First-principles data

[r2SCAN+rVV10] NpScRb2S4 (P2/m): field gradient Vzz (Sc) = 1.03 ×10²¹ V/m², field gradient's asymmetry (Sc) = 0.35, quadrupole coupling size (Sc) = 5.48 MHz, highest NQR line (Sc) = 1.16 MHz
[r2SCAN] SnPtPdBa (R3m): field gradient Vzz (Pt) = 24.8 ×10²¹ V/m², field gradient's asymmetry (Pt) = 0.00
[r2SCAN] SnAuPr (P6_3mc): field gradient Vzz (Au) = 10.9 ×10²¹ V/m², field gradient's asymmetry (Au) = 0.00, quadrupole coupling size (Au) = 145 MHz, highest NQR line (Au) = 72.3 MHz
[r2SCAN+rVV10] TaIrTe4 (Cm): field gradient Vzz (Ir) = 13.4 ×10²¹ V/m², field gradient's asymmetry (Ir) = 0.27, quadrupole coupling size (Ir) = 265 MHz, highest NQR line (Ir) = 134 MHz
[r2SCAN+rVV10] PtHgBr5 (C2/c): field gradient Vzz (Hg) = 22.0 ×10²¹ V/m², field gradient's asymmetry (Hg) = 0.54, quadrupole coupling size (Hg) = 206 MHz, highest NQR line (Hg) = 108 MHz
[r2SCAN+U+rVV10] FeHgCl2 (C2/m): field gradient Vzz (Hg) = 7.66 ×10²¹ V/m², field gradient's asymmetry (Hg) = 0.17, quadrupole coupling size (Hg) = 71.7 MHz, highest NQR line (Hg) = 36.0 MHz
[r2SCAN] HgPdF4 (P21/c): field gradient Vzz (Hg) = -21.3 ×10²¹ V/m², field gradient's asymmetry (Hg) = 0.95, quadrupole coupling size (Hg) = 200 MHz, highest NQR line (Hg) = 114 MHz
[r2SCAN] InHg (R-3m): field gradient Vzz (Hg) = -19.1 ×10²¹ V/m², field gradient's asymmetry (Hg) = 0.00, quadrupole coupling size (Hg) = 179 MHz, highest NQR line (Hg) = 89.5 MHz
[r2SCAN] AuPd9Ca3B2 (P-3m1): field gradient Vzz (Au) = -30.0 ×10²¹ V/m², field gradient's asymmetry (Au) = 0.00, quadrupole coupling size (Au) = 396 MHz, highest NQR line (Au) = 198 MHz
[r2SCAN+rVV10] OsClF3 (P-1): field gradient Vzz (Os) = 48.5 ×10²¹ V/m², field gradient's asymmetry (Os) = 0.44, quadrupole coupling size (Os) = 1009 MHz, highest NQR line (Os) = 521 MHz
[r2SCAN] Au2SiSb (R-3m): field gradient Vzz (Au) = 0.52 ×10²¹ V/m², field gradient's asymmetry (Au) = 0.00, quadrupole coupling size (Au) = 6.83 MHz, highest NQR line (Au) = 3.41 MHz
[r2SCAN] SnAlAu (P4/nmm): field gradient Vzz (Au) = -9.71 ×10²¹ V/m², field gradient's asymmetry (Au) = 0.00, quadrupole coupling size (Au) = 128 MHz, highest NQR line (Au) = 64.2 MHz